Simulation summary

* Ba3Sb2S7 [No. 15]: r2SCAN+rVV10 density ρ 4.21 g/cc, E_hull (compound itself excluded from the hull) -18 meV per atom, cohesion energy 4.28 eV atom⁻¹
* NaZn4Sb3 [No. 194]: r2SCAN+rVV10 density ρ 5.56 g/cc, E_hull (compound itself excluded from the hull) 18 meV per atom, cohesion energy 2.19 eV atom⁻¹, density of states at the Fermi level 0.04 per eV per atom
* germanium monosulfide [No. 63]: r2SCAN+D4 density ρ 3.59 g/cc, E_hull (compound itself excluded from the hull) 27 meV per atom [experiment: GeS (amorphous): density 3.31 g/cm³ (freshly precipitated powder)]
* TiCuGeAs [No. 129]: r2SCAN meta-GGA density ρ 7.10 g/cc, E_hull (compound itself excluded from the hull) 68 meV per atom, cohesion energy 4.28 eV atom⁻¹, density of states at the Fermi level 0.21 per eV per atom
* LiTiPd6 [No. 123]: r2SCAN meta-GGA density ρ 9.86 g/cc, E_hull (compound itself excluded from the hull) 10 meV per atom, cohesion energy 4.33 eV atom⁻¹, density of states at the Fermi level 1.00 per eV per atom
* Ni5SnSe2 [No. 139]: DFT (PBEsol) density ρ 7.89 g/cc, E_hull (compound itself excluded from the hull) -11 meV per atom, density of states at the Fermi level 0.56 per eV per atom
* AlSiCN [No. 156]: r2SCAN+rVV10 density ρ 3.25 g/cc, E_hull (compound itself excluded from the hull) 39 meV per atom, cohesion energy 6.23 eV atom⁻¹
* Ho2CCl2 [No. 166]: rev-vdW-DF2 density ρ 6.47 g/cc, E_hull (compound itself excluded from the hull) -22 meV per atom
* Pr2Zn3Ge6 [No. 63]: r2SCAN+rVV10 density ρ 7.02 g/cc, E_hull (compound itself excluded from the hull) -8 meV per atom, density of states at the Fermi level 0.20 per eV per atom
* LiMnCl3 [C2/m]: r2SCAN+U+rVV10 density ρ 2.71 g/cc, E_hull (compound itself excluded from the hull) 19 meV per atom
* BeSiAsP [No. 24], nonmagnetic calculation: r2SCAN+rVV10 density ρ 3.36 g/cc, cohesion energy 4.20 eV atom⁻¹
* CuGaBr4 [No. 112]: r2SCAN+rVV10 density ρ 4.49 g/cc, E_hull (compound itself excluded from the hull) -27 meV per atom, cohesion energy 2.94 eV atom⁻¹